HISS gives ordered Bi2Se0.5Te2.5 [C2/m, no. 12] a computed minimum vertical band gap of 0.534 eV.